First-principles data

alpha-Al2O3 (R-3c), Hf on Al's site next to Hf on Al's site, charge 0, spin 1, about Ci symmetry, nucleus: Al with 6 O at 1.83 to 1.99 Å, 2.9 Å from the atom with the most spin, mean of 2 alike / PBEsol on HSE06 geometries (remark: the ground state is unsure; the isotropic part lacks core polarization) / isotropic ²⁷Al hyperfine coupling a: 5.53 MHz / axial ²⁷Al hyperfine coupling b (A∥ = a + 2b): 0.37 MHz
wurtzite aluminum nitride (P63mc), Zn_Al-Ga_Al complex, charge 0, spin 1/2, about Cs symmetry, nucleus: Al with 4 N at 1.87 to 1.90 Å, 1.9 Å from the atom with the most spin / DD-PBE0 on HSE06 geometries (remark: the isotropic part lacks core polarization) / isotropic ²⁷Al hyperfine coupling a: -22.9 MHz / axial ²⁷Al hyperfine coupling b (A∥ = a + 2b): 0.86 MHz